Computed values

At the rev-vdW-DF2 level, SiICH3 adspecies on the Si termination of NbSi2(10-12) (remark: some starts fell apart, so it may be short-lived) shows a shortest bond from adsorbate Si to surface Si of 2.37 Å, a shortest bond from adsorbate Si to surface Nb of 2.47 Å, a shortest bond from adsorbate I to surface Si of 2.73 Å, a shortest bond from adsorbate I to surface Nb of 3.04 Å, a C-H bond length within the adsorbate of 1.10 Å and a C-Si bond length within the adsorbate of 1.89 Å.
At the r2SCAN+rVV10 on r2SCAN geometries level, an extra La atom in fluorosilicate glass (SiOF) with 7% F (Fermi level at mid-gap) (remark: not checked against measurements; the glass is a bond-switching model) shows a most stable charge state of 1 e.
According to ωB97M-V//ωB97X-D3(BJ), the gas-phase ion-pair formation e⁻ + RhOF2 → RhOF⁺ + F⁻ + e⁻ (remark: not checked against measurements) has a thermochemical threshold energy at 0 K of 10.14 eV.
At the GGA-PBEsol level, indium-doped wurtzite AlN, 25% of cation sites, column-ordered along the c direction (stress-free, Al36In12N48 cell) (remark: not checked against measurements) shows a lattice constant a of 3.214 Å and a lattice constant c of 5.166 Å.
According to r2SCAN+rVV10, an O atom (in CH3O; bonded to C, and to Hf of the surface; accepting 2 H bonds from O) of reacted SiMe3(OMe) (split into C3H9Si (on O) and CH3O (on Hf)) on OH-terminated m-HfO2(-111) (terminal OH: 2.3 nm⁻², bridging OH: 2.3 nm⁻²) (coverage 0.76 per nm²) (remark: other products may be lower) has a bond length O-C of 1.41 Å, a bond length O-Hf (to the surface) of 2.06 Å, a shortest hydrogen-bond length from H to its acceptor (accepted from O) of 1.82 Å and a height above the adsorbate-free surface's top heavy atom of 0.1 Å.
At the HSE06 + Boltzmann transport with a constant relaxation time level, Y2Ni2Sn in Immm (r2SCAN structure, axes a < b < c) (remark: the same calculation in r2SCAN missed its lab check on Hall coefficients for a constant mean free path; a component's sign depends on the scattering that is assumed) shows an ordinary weak-field Hall coefficient at 295 K (negative if electron-like) (field along a) of -5.73 ×10⁻¹⁰ m³/C, an ordinary weak-field Hall coefficient at 295 K (negative if electron-like) (field along b) of -4.32 ×10⁻¹⁰ m³/C, an ordinary weak-field Hall coefficient at 295 K (negative if electron-like) (field along c) of -1.54 ×10⁻¹⁰ m³/C and an ordinary weak-field Hall coefficient at 295 K (negative if electron-like) (averaged over directions) of -3.87 ×10⁻¹⁰ m³/C.
At the transition-state theory on HSE06-D3(BJ)//r2SCAN+rVV10 level, the reaction Hf(NO3)4 → Hf(NO3)3* + NO3* on amorphous TiO2 film surface with an areal OH density of 4.1/nm² (1.46 nm² cell, gas at 10 Pa) (remark: r2SCAN+rVV10 missed its lab check on sticking probabilities; a lower path may exist; one patch of a glass that a learned potential made; the product can fall back, so it assumes a further step that takes 1 s) shows a log10 of the net rate per site in s⁻¹, ignoring competing reactions (150 °C) of -1.1, a log10 of the net rate per site in s⁻¹, ignoring competing reactions (250 °C) of -1.6, a log10 of the net rate per site in s⁻¹, ignoring competing reactions (350 °C) of -3.8 and a log10 of the net rate per site in s⁻¹, ignoring competing reactions (450 °C) of -5.5.
At the harmonic transition-state theory on r2SCAN+rVV10//rev-vdW-DF2 level, the Ru(C6H6)* → Ru* + C6H6* step on aluminum-terminated RuAl(100) (remark: the same calculation in rev-vdW-DF2 missed its lab check on barriers; only an estimate, as no saddle converged) shows a log10 of the forward rate constant in s⁻¹ (200 °C) of -12.4, a log10 of the forward rate constant in s⁻¹ (300 °C) of -8.0, a log10 of the forward rate constant in s⁻¹ (400 °C) of -4.8 and a log10 of the backward rate constant in s⁻¹ (300 °C, per site at unit coverages) of 6.3.
According to DFT-LDA, zinc blende AlN co-doped with 8.33% Zn and 4.17% V on the cation sites (stress-free, one quasi-random Al42Zn4V2N48 cell) (remark: not checked against measurements) has an energy relative to the wurtzite phase of 74.9 meV per formula unit.
At the r2SCAN+rVV10 level, polar orthorhombic (Pca21) ZrO2 with Gd on 6.25% of the cation sites and compensating vacancies on 1.56% of the O sites ((111) film at +1% biaxial strain, one quasi-random Zr30Gd2O63 cell) shows a mean Born effective charge of Gd of 4.05 e, a mean Born effective charge of Zr of 5.35 e and a mean Born effective charge of O of -2.67 e.
According to r2SCAN meta-GGA, Ir in Fm-3m (in biaxial tension in (100), equal strains in the plane, free along its normal) (remark: past the first instability in r2SCAN) has a volume change (at 8% biaxial strain) of 9.4 %, a volume change (at 10% biaxial strain) of 11.2 %, a volume change (at 11.2% biaxial strain) of 12.0 %, a volume change (at 12% biaxial strain) of 12.5 %, a volume change (at 12.5% biaxial strain) of 12.4 % and a volume change (at 13% biaxial strain) of 12.3 %.
At the LC-ωPBE-D3(BJ)/SMD//B3LYP-D4 with no outer waters level, the aqueous equilibrium [TeF5]⁻ + F⁻ ⇌ [TeF6]²⁻ (remark: the same calculation in ωB97M-V/SMD missed its lab check; the method's mean absolute error on like measurements is 8.8 log units) shows a log10 of the binding constant at 25 °C of -6.4.